Simulation summary

At the r2SCAN level, an O atom (bonded to 3 Ga; 2.90 Å from the defect) at an O vacancy holding one H (charge -1; as H on metal; the missing O was bonded to 2 Ga and 1 Zn; nearest metals Zn at 1.6 Å, Ga at 1.7 Å, Ga at 1.9 Å, Ga at 3.2 Å and Ga at 3.2 Å) in amorphous phase of In-Ga-Zn-O with 1:4:1 cation stoichiometry (remark: such values missed their lab check; a learned potential made the glass; metals trap two of the electrons, and in HSE06 such forms are almost never as stable as charge +1) shows a C_Q (e²qQ/h) of ¹⁷O of 4.18 MHz and an asymmetry ηQ of the quadrupole coupling tensor of 0.69. According to r2SCAN molecular dynamics, the recoil ejection of GaCl from the surface of rearranged form of amorphous InGaZnO4 with OH, then modified (added HCl: 1.7 per nm²) (kick along the outward normal to the group GaCl as a whole, which has 3 Ga-O bonds to the surface and whose Ga lies 1.71 Å below the highest atom, 1.16 nm² cell at 0 K, one trajectory after a recoil of 9.045 eV) (remark: may be off, as the trajectory didn't conserve energy well; a learned potential made the glass) has a ΔE_pot at 13.3 fs of 1.11 eV, a ΔE_pot at 26.8 fs of 2.68 eV, a ΔE_pot at 44.8 fs of 4.17 eV, a ΔE_pot at 68.8 fs of 5.31 eV, a ΔE_pot at 100.3 fs of 5.85 eV and a ΔE_pot at 139.3 fs of 6.44 eV. According to r2SCAN ΔSCF on r2SCAN+rVV10 geometries, an O atom (bonded to C and Si; accepting an H bond from O) of intact adsorbed Si(nPr)(OMe)3 on surface-hydroxylated anatase TiO₂(001) (4.7 OH_t/nm²) (adsorbate coverage of 0.78 per nm²) (remark: its lab check passed, but had no case like this; the real surface's full reconstruction is left out) has an O 1s core-level binding energy (CLBE, from the surface's pre-adsorption vacuum level, aligned to one measured peak) of 537.64 eV, an O 1s relative binding energy (substrate line set to zero) of 1.98 eV, an initial-state contribution to the O 1s core-level shift relative to the substrate peak of 0.13 eV and a final-state (screening) contribution to the O 1s binding energy shift from the substrate line of 1.85 eV. According to rev-vdW-DF2 on r2SCAN+rVV10 geometries, the reaction Si-N + HCl → Si-Cl + H-N of one molecule with one Si-N bond in Hf₂Si₂O₅N₂ with an amorphous structure (attack at Si bearing 2 O and 2 N, one 1.72 Å bond chosen as representative, leaving N attached to 3 Si with its other bonds 109° and 128° from it) (remark: the same calculation in r2SCAN+rVV10 missed its lab check on reaction energies; a learned potential made the glass; other bonds change too; the search is unsure in glasses with a metal; the attacked bond doesn't fully break) has an overall reaction energy from the free gas molecule and guest-free glass to the product (negative if downhill) of 0.77 eV. According to r2SCAN+rVV10, the reaction CH3* + H* → CH4(g) (recombinative desorption) at two bonded surface atoms (In-CH3 and Sb-H) on otherwise bare InSb(110) (1.80 nm² supercell) has a TS distance between the C and H atoms that become bonded of 1.66 Å, a TS bond length of the In–C bond that is cleaved of 2.35 Å, a TS bond length of the Sb–H bond that is cleaved of 2.00 Å and a lower bound on the imaginary mode frequency at the first-order saddle point of 1140 cm⁻¹. According to RPBE//r2SCAN+rVV10, the reaction O-H* + Sn(dmamp)2 → O-Sn(dmamp)* + Hdmamp (first ligand exchange; dmamp = 1-dimethylamino-2-methyl-2-propoxo) on hydroxylated rutile SnO₂(110) with 4.7 terminal and 4.7 bridging OH groups per nm² (1.29 nm² supercell) (remark: r2SCAN+rVV10 missed its lab check on barriers; a lower path may exist; crowded by its periodic images; sensitive to the slab's thickness) has an activation energy from the adsorbed state of 0.75 eV, an ETS − E(separated reactants) of 1.00 eV, an energy barrier of the reverse surface reaction, from adsorbed products of 0.11 eV and an Ea,overall incl. desorption (largest energy increase from any state to a later one) of 1.00 eV. At the CCSD(T)//ωB97X-D3(BJ) level, the gas-phase electron-impact dissociative ionization ZrF₄(PH₃) + e⁻ → PH₃⁺ + ZrF₄ + 2e⁻ (remark: not checked against measurements) shows a thermochemical threshold at 0 K of 10.20 eV. According to LAK on r2SCAN geometries, an O atom (bonded to 1 In and 3 Zn; 3.34 Å from the defect) at an O vacancy with one H 3.4 Å away (charge -1; as H on metal; the missing O was bonded to 1 Ga and 2 Zn; the metals nearest to the vacant site are Zn at 1.6 Å, Zn at 1.7 Å, Zn at 2.1 Å, Zn at 2.2 Å and Zn at 3.3 Å) in amorphous In-Ga-Zn oxide (In:Ga:Zn = 1:1:4) (remark: such values missed their lab check; a learned potential made the glass; it may ionize in a larger cell; metals trap two of the electrons, and in HSE06 such forms are almost never as stable as charge +1; includes a lasting rearrangement of the glass) has a C_Q (e²qQ/h) of ¹⁷O of 2.35 MHz. At the r2SCAN molecular dynamics level, one impact of a neutral 25 eV Ar atom on bare Al₂O₃(0001) in the α phase (incident along the normal, on a line that passes 0.74 Å from O 0.1 Å below the top and 1.36 Å from Al at the top, slab at 0 K, depths below the host's highest atom, negative above it) (remark: the total energy wasn't well conserved; one trajectory, not a mean) shows a ΔE_pot at 72 fs of 15.50 eV, a ΔE_pot at 90.6 fs of 13.34 eV, a ΔE_pot at 109.1 fs of 9.11 eV, a ΔE_pot at 126.5 fs of 9.18 eV, a ΔE_pot at 142.9 fs of 9.32 eV and a ΔE_pot at 185.5 fs of 9.79 eV. According to HSE06, Al on Si's site next to interstitial C in diamond cubic Si in Fd-3m (net spin 1 μB at charge 0 and 0 μB at charge -1, in a metastable form at charge -1) (remark: such energies were too low in their lab check) has a vertical luminescence energy for conduction-band electron capture, initial defect charge 0 of 0.13 eV, a vertical photoionization energy for electron emission from charge state -1 of 0.32 eV, a vertical PL energy, valence band hole captured by the defect at q = -1 of 0.82 eV and an E_abs for hole photoemission to the valence band from q = 0 (vertical) of 1.01 eV. At the LAK on r2SCAN geometries level, a Ga atom (bonded to 4 O at 1.83 to 1.86 Å) (the 2nd highest in coupling of 3 such) in indium gallium oxide (amorphous, 1 In per 5 Ga) (melt-quench model no. 3, without defects) (remark: such values missed their lab check; a learned potential made the glass) shows a ⁷¹Ga QCC (C_Q) of 13.4 MHz. At the rev-vdW-DF2 level, solid C6H18Cl2NSbSi2 (SMILES C[Si](C)(C)[N]([Sb]([Cl])[Cl])[Si](C)(C)C) (molecular crystal, space group P32, 9 formula units per primitive cell) shows an average Sb-Cl bond distance of 2.446 Å, an average Sb-N bond distance of 2.031 Å, an average Si-N bond distance of 1.779 Å, an average Si-C bond distance of 1.879 Å, a closest approach of antimony atoms in different molecules of 4.23 Å and a closest intermolecular Sb···Cl contact of 3.61 Å.